Calculated properties

Crystal  Space group  System  Functional  Remark  Result
reaction RuCp2* → Ru(Cp)* + (Cp)* on Ru(10-15) precovered with 8.9 O per nm²  -  surface cell area 1.69 nm²  harmonic transition-state theory on r2SCAN+rVV10//rev-vdW-DF2  the same calculation in rev-vdW-DF2 missed its lab check on clean surfaces' barriers; the layer rearranges into a higher form than its reference, and a lower one may exist; an adsorbate's ring lies on the surface, and has nearly left its metal; the layer has a lower arrangement that the search missed; the search may have missed a lower arrangement of the layer; may be too fast, as any rise to the separated fragments isn't counted  log10 of the forward rate constant in s⁻¹ (200 °C) 8.3; log10 of the forward rate constant in s⁻¹ (300 °C) 9.2; log10 of the forward rate constant in s⁻¹ (400 °C) 9.9
ZnO:Bi (P6₃mc) with [Bi] = 5.9×10²⁰ cm⁻³ (1.39% of Zn sites)  -  periodically repeated neutral dopants, lattice constants fixed at the undoped r2SCAN values, no SOC  r2SCAN  not checked against measurements  shift on doping of the lowest level into which the conduction band edge splits -1.446 eV; spectral weight of the lowest level into which the conduction band edge splits 14 %; shift on doping of the second-lowest level into which the conduction band edge splits 0.184 eV; spectral weight of the second-lowest level into which the conduction band edge splits 84 %
gaseous GaFCl  -  name: chlorofluorogallium  binary-encounter-Bethe (BEB) theory on G0W0 levels//ωB97X-D3(BJ)  not checked against measurements  electron energy at the peak of the ionization cross section 84 eV
a-InGaZnO4 with OH coverage of 6.9 nm⁻²  -  O atom (in C8H20N2OTa; bonded to H and Ta, and to Ga of the surface) of the adsorbed product of the step O-Ta(NtBu)(NEt2)2* + H2O → O-Ta(NtBu)(NEt2)(OH)* + HNEt2 (earlier: Ta(NtBu)(NEt2)3 binds at O-H and loses NEt2 as HNEt2), coverage = 0.86/nm2  r2SCAN on r2SCAN+rVV10 geometries  one small patch, and a learned potential made the glass; the surface is metastable, as it has a lower form; the product may have lower forms  Bader charge of O (ground state) -1.27 e; Bader charge of O (with the core hole, counting its charge) -0.83 e; adsorbate's gain of Bader electrons with the core hole (which overstates the charge transfer) 0.22
Ge wet-etch step modeled by Ge-Ge cleavage of the GeH2(GeH3)-GeH3 cluster with F⁻(aq)  -  2 additional explicit water molecules, 1 M etchant, direct pathway without adduct formation  r2SCAN-D4/SMD//B3LYP-D4  this method missed its lab check; no saddle was found, so a constrained structure stands in for it; in ωB97M-V/SMD it lies below a neighboring minimum, so is no barrier from that side  Gibbs energy of the first transition state relative to the separated reactants (Ge-F forms and Ge-Ge breaks, 25 °C) 123.8 kJ/mol
dissociation of adsorbed HCN into adsorbed CN and H on the Al/Ru-terminated RuAl(110) surface  -  -  rev-vdW-DF2  this method missed its lab check  activation barrier from the adsorbed reactant 0.99 eV; energy of the transition state relative to the gas-phase reactant -1.30 eV
germanium (001) (clean, 2x1 reconstruction)  -  band of the wag of SiH2 bonded to C and Ge (mixed with the rock of CH3 bonded to Si; Si-C stretch of CH3 bonded to Si; one mode per cell) at the reacting site after the step SiH3CH3(g) → SiH2CH3* + H* (at the two atoms of one dimer (bare Ge and bare Ge)), cell area 2.6 nm²  r2SCAN+rVV10  the product may have lower forms  harmonic wavenumber 668 cm-1; harmonic wavenumber with D in place of H 491 cm-1
bulk HfF4  C2/c  etch reaction HfF4(s) + 2 NH3(g) → HfF2(NH2)2(g) + 2 HF(g)  ωB97M-V//r2SCAN+rVV10  only r2SCAN+rVV10 has a lab check's verdict  overall reaction energy per atom removed 5.08 eV
third transition state in the aqueous cleavage of the Si-Si bond of SiF3-SiH2OH (a cluster model of silicon) by water  -  3 further explicit waters, in pure water, associative path; at this point: 2 H transfers  ωB97M-V/SMD//B3LYP-D4  -  intrinsic atomic orbital charge on the central Si 2.14 e; intrinsic atomic orbital charge on the leaving Si 0.08 e
reaction CN* → C* + N* on Al/Co-terminated CoAl(110) precovered with 4.4 N per nm²  -  surface cell area 0.91 nm²  harmonic transition-state theory on r2SCAN+rVV10//rev-vdW-DF2  the same calculation in rev-vdW-DF2 missed its lab check on clean surfaces' barriers; the program warned about an electronic state; the layer rearranges into a higher form than its reference, and a lower one may exist; the surface itself rearranges; the energy of spin polarization is rev-vdW-DF2's; the slab's lower magnetic state isn't used  log10 of the backward rate constant in s⁻¹ (300 °C, per site at unit coverages) 1.0
diffusion of the pair of substitutional Ni and a vacancy on Ti sites along the (131) twin boundary in C54 TiSi2  -  axes ordered a < b < c  r2SCAN  not checked against measurements; a path might leave an antisite behind; a lower path may exist  migration barrier (along [10-1]) 3.60 eV; migration barrier (in the plane, perpendicular to [10-1]) 4.13 eV; migration barrier in the easiest direction minus the bulk's -0.42 eV; migration barrier in the easiest direction minus the bulk's, plus the segregation energy -1.94 eV
amorphous indium gallium zinc oxide with an atomic ratio of In:Ga:Zn = 2:3:1  -  O atom (neighbours Ga at 1.83 Å (which has 4 O), In at 2.11 Å (5 O), In at 2.13 Å (4 O); 2.59 Å from the defect) at an O vacancy holding one H (charge +1; as H on metal; the missing O was bonded to 3 In; nearest metals In at 2.0 Å, In at 2.1 Å, In at 2.4 Å, Ga at 3.1 Å and Zn at 3.3 Å)  HSE06 on r2SCAN geometries  such values missed their lab check; a learned potential made the glass  quadrupole coupling C_Q of ¹⁷O 5.48 MHz; field-gradient asymmetry η 0.56
indium zinc oxide (amorphous, 2 In per 1 Zn)  -  O atom (bonded to 1 In and 2 Zn; 3.65 Å from the defect) at an O vacancy with one H 3.8 Å away (charge -1; as H on metal; the missing O was bonded to 3 In and 1 Zn; the metals nearest to the vacant site are Zn at 1.8 Å, In at 1.8 Å, In at 2.2 Å, Zn at 2.9 Å and In at 3.2 Å)  LAK on r2SCAN geometries  such values missed their lab check; a learned potential made the glass; it may ionize in a larger cell; metals trap two of the electrons, and in HSE06 such forms are almost never as stable as charge +1  quadrupole coupling C_Q of ¹⁷O 3.56 MHz
diffusion of the interstitial C along the Σ9 (221)[1-10] symmetric tilt grain boundary in CsCl-type NiAl  -  -  PBEsol  not checked against measurements  migration barrier (along [1-10]) 0.71 eV; migration barrier (along [11-4]) 0.90 eV; migration barrier in the easiest direction minus the bulk's 0.29 eV; migration barrier in the easiest direction minus the bulk's, plus the segregation energy -0.77 eV
amorphous indium gallium zinc oxide with an atomic ratio of In:Ga:Zn = 3:1:2  -  O atom (bonded to 3 In and 1 Zn; 3.24 Å from the defect) at interstitial H (charge +1; as a hydroxyl; nearest metals In at 2.4 Å, In at 2.4 Å, Ga at 2.4 Å, Zn at 2.6 Å and Zn at 3.2 Å)  r2SCAN  not checked against measurements; a learned potential made the glass; without the cell's charged background, about 0.2 eV higher per unit of positive charge; with the core hole its sign may differ  initial-state O 1s binding-energy shift (relative to its element's mean in the defect-free film) 0.16 eV; initial-state O 1s binding-energy shift (relative to the same atom without the defect) 0.10 eV
reaction Ir(EtCp)(cod)* → Ir(cyclo[C(CHCH3)CHCHCHCH])(cod)* + H* on Ir(211) precovered with 1.1 (EtCp) per nm²  -  1.82 nm² cell, cod: 1,5-cyclooctadiene  harmonic transition-state theory on r2SCAN+rVV10//rev-vdW-DF2  the same calculation in rev-vdW-DF2 missed its lab check on clean surfaces' barriers; the layer rearranges into a higher form than its reference, and a lower one may exist; an adsorbate's ring lies on the surface, and has nearly left its metal; the search may have missed a lower arrangement of the layer; may be too fast, as any rise to the separated fragments isn't counted  log10 of the forward rate constant in s⁻¹ (200 °C) 6.4; log10 of the forward rate constant in s⁻¹ (300 °C) 7.5; log10 of the forward rate constant in s⁻¹ (400 °C) 8.4